Calculated properties

| crystal | symmetry | system | method | remark | result |
|---|---|---|---|---|---|
| C | Fd-3m | interstitial C next to interstitial H, charge +1, Cs symmetry, local vibrational mode: the highest of 6 found about its light atoms, mainly a stretch of C-H | r2SCAN | - | change in harmonic wavenumber upon deuteration at the defect's H site -1025.5 cm⁻¹; H/D wavenumber ratio in the harmonic approximation on deuteration of the defect 1.370; harmonic isotope shift ν(¹³C) − ν(¹²C) for substitution of the defect C atom -8.8 cm⁻¹ |
| β-Si3N4 | - | (B_Si–C_Si) defect complex, charge 0, C1 symmetry, local vibrational mode: the 4th highest of 5, in a phonon gap | r2SCAN | its lab check passed, but had no case like this; may lie within the host's longitudinal optical band | harmonic isotope shift ν(¹³C) − ν(¹²C) for substitution of the defect C atom -0.8 cm⁻¹; isotopic shift Δν in the harmonic approximation (¹⁰B relative to ¹¹B at the B atom of the defect) 4.9 cm⁻¹; harmonic wavenumber shift Δν for ¹⁵N-for-¹⁴N substitution at one nitrogen atom 1.42 Å from the defect's carbon -4.2 cm⁻¹ |
| wurtzite GaN | P63mc | F on N's site next to interstitial H, charge +1, C1 symmetry, local vibrational mode: the 2nd highest of 4 | r2SCAN | - | change in harmonic wavenumber upon deuteration at the defect's H site -272.3 cm⁻¹; H/D wavenumber ratio in the harmonic approximation on deuteration of the defect 1.349 |
| InGaZnO4 | P2/m, monoclinic | (Si_Ga–V_Ga) defect complex, Ga and Zn ordered in rows, charge -2, C1 symmetry, local vibrational mode: the 3rd highest of 4, mostly of atoms other than the defect's Si | r2SCAN | its lab check passed, but had no case like this | ²⁸Si→³⁰Si isotope shift of the harmonic frequency for the defect's Si atom -2.2 cm⁻¹ |
| α-Al2O3 | R-3c, rhombohedral | (Zr_Al–H_i) defect complex, charge 0, C3 symmetry, local vibrational mode: the highest of 2, mainly a stretch of Zr-H | r2SCAN | - | change in harmonic wavenumber upon deuteration at the defect's H site -663.4 cm⁻¹; H/D wavenumber ratio in the harmonic approximation on deuteration of the defect 1.403 |
| B4 ZnO | - | (N_O–H_i) defect complex, charge 0, Cs symmetry, local vibrational mode: the 3rd highest of 3, a bend or wag of H across its bond to N | r2SCAN | - | isotopic shift in harmonic frequency on replacing the defect's ¹⁴N with ¹⁵N -0.8 cm⁻¹ |
| 4H-SiC | - | (H_i–N_i) defect complex, 4H polytype, charge 0, Cs symmetry, local vibrational mode: the 7th highest of 8, in a phonon gap | r2SCAN | its lab check passed, but had no case like this | isotopic shift in harmonic frequency on replacing the defect's ¹⁴N with ¹⁵N -2.2 cm⁻¹ |
| Cu2O | Pn-3m, cubic | (H_i–H_i) defect complex, charge 0, C1 symmetry, local vibrational mode: the 6th highest of 6 found about its light atoms, mostly of atoms other than the defect's H and H, in a phonon gap | r2SCAN | its lab check passed, but had no case like this; the structure may be metastable in r2SCAN; the defect has a further local mode, which wasn't calculated | deuterium isotope shift of the vibrational frequency in the harmonic approximation (both defect H atoms replaced by D) -15.0 cm⁻¹; ratio of harmonic wavenumbers before and after replacing both H atoms in the defect with deuterium 1.040; change in harmonic vibrational frequency on ¹⁸O labelling of one ¹⁶O lying 0.98 Å from the H of the defect -10.8 cm⁻¹ |
| diamond cubic Si | Fd-3m | interstitial C next to interstitial O, charge +1, Cs symmetry, local vibrational mode: the highest of 4 | r2SCAN | - | harmonic isotope shift ν(¹³C) − ν(¹²C) for substitution of the defect C atom -35.3 cm⁻¹; Δω_harm (¹⁶O → ¹⁸O at the defect O) -1.5 cm⁻¹; change in harmonic wavenumber when one silicon-28 atom 1.80 Å from the defect's carbon is replaced by silicon-30 -2.6 cm⁻¹ |
| zincblende GaAs | F-43m, cubic | (B_Ga–V_Ga) defect complex, charge -3, Cs symmetry, local vibrational mode: the 2nd highest of 3 | r2SCAN | - | isotopic shift Δν in the harmonic approximation (¹⁰B relative to ¹¹B at the B atom of the defect) 21.3 cm⁻¹ |
| monoclinic ZrO2 | - | (Nb_Zr–H_i) defect complex, charge -1, C1 symmetry, local vibrational mode: the 3rd highest of 3 | r2SCAN | - | harmonic isotopic shift on replacing a nearby ¹⁶O with ¹⁸O -4.6 cm⁻¹ |
| anatase (TiO2) | - | H_i, charge +1, Cs symmetry, local vibrational mode: the highest of 2, mainly a stretch of O-H | r2SCAN | - | change in harmonic wavenumber upon deuteration at the defect's H site -974.9 cm⁻¹; H/D wavenumber ratio in the harmonic approximation on deuteration of the defect 1.375; change in harmonic vibrational frequency on ¹⁸O labelling of one ¹⁶O lying 0.98 Å from the H of the defect -11.2 cm⁻¹ |
| monoclinic HfO2 | P21/c | C on O's site next to Lu on Hf's site, charge +3, at a 3-fold site of O, C1 symmetry, local vibrational mode: the 3rd highest of 3, mostly of atoms other than the defect's C | r2SCAN | its lab check passed, but had no case like this; the structure may be metastable in r2SCAN; may lie within the host's longitudinal optical band | harmonic isotope shift ν(¹³C) − ν(¹²C) for substitution of the defect C atom -3.4 cm⁻¹ |
| sinoite (Si2N2O) | - | (Al_Si–H_i) defect complex, charge 0, C1 symmetry, local vibrational mode: the 2nd highest of 2, mostly of atoms other than the defect's H, in a phonon gap | r2SCAN | its lab check passed, but had no case like this; may lie within the host's longitudinal optical band | harmonic wavenumber shift Δν for ¹⁵N-for-¹⁴N substitution at one nitrogen atom 1.03 Å from the defect's hydrogen -15.9 cm⁻¹ |
| wurtzite AlN | P63mc | interstitial H next to interstitial N, charge -2, Cs symmetry, local vibrational mode: the 4th highest of 4 | r2SCAN | - | isotopic shift in harmonic frequency on replacing the defect's ¹⁴N with ¹⁵N -13.5 cm⁻¹; harmonic isotopic shift on substituting ¹⁵N for ¹⁴N at a site 1.55 Å from the defect's N -13.0 cm⁻¹ |
| bixbyite In2O3 | - | (C_O–W_In) defect complex, charge +3, C1 symmetry, local vibrational mode: the 2nd highest of 2 found about its light atoms | r2SCAN | its lab check passed, but had no case like this | harmonic isotope shift ν(¹³C) − ν(¹²C) for substitution of the defect C atom -12.8 cm⁻¹; change in harmonic vibrational frequency on ¹⁸O labelling of one ¹⁶O lying 1.52 Å from the C of the defect -18.0 cm⁻¹ |
| cubic AlAs | - | H_i, charge +1, Cs but nearly C3v symmetry, local vibrational mode: the 2nd highest of 6 | r2SCAN | may lie within the host's longitudinal optical band | change in harmonic wavenumber upon deuteration at the defect's H site -8.5 cm⁻¹; H/D wavenumber ratio in the harmonic approximation on deuteration of the defect 1.021 |
| alpha-quartz SiO2 | P3221, trigonal | (C_O–C_Si) defect complex, charge +1, C1 symmetry, local vibrational mode: the 3rd highest of 3 | r2SCAN | its lab check passed, but had no case like this; may lie within the host's longitudinal optical band | harmonic isotopic shift Δν of the doubly labelled ¹³C₂ defect relative to the ¹²C₂ defect -19.6 cm⁻¹; change in harmonic vibrational frequency on ¹⁸O labelling of one ¹⁶O lying 1.35 Å from the C of the defect -25.7 cm⁻¹ |
| MgO | Fm-3m, cubic | (B_Mg–Ti_Mg) defect complex, charge +2, C1 but nearly Cs symmetry, local vibrational mode: the 3rd highest of 4, mostly of atoms other than the defect's B | r2SCAN | its lab check passed, but had no case like this | isotopic shift Δν in the harmonic approximation (¹⁰B relative to ¹¹B at the B atom of the defect) 2.3 cm⁻¹ |
| cassiterite (SnO2) | - | C_O, charge +2, C1 symmetry, local vibrational mode: the highest of 3, mainly a stretch of O-C | r2SCAN | its lab check passed, but had no case like this | harmonic isotope shift ν(¹³C) − ν(¹²C) for substitution of the defect C atom -35.0 cm⁻¹; change in harmonic vibrational frequency on ¹⁸O labelling of one ¹⁶O lying 1.27 Å from the C of the defect -26.2 cm⁻¹ |
| rhombohedral LaAlO3 | R-3c | vacancy of O next to interstitial H, charge +1, C2 symmetry, local vibrational mode: the highest of 3 | r2SCAN | the H fills the vacancy; rough, as the stretch pulls hard on its neighbours | change in harmonic wavenumber upon deuteration at the defect's H site -310.9 cm⁻¹; H/D wavenumber ratio in the harmonic approximation on deuteration of the defect 1.359 |